Computed values

HfFeCo₂ (Fm-3m); r²SCAN; volume: 14 Å³ per atom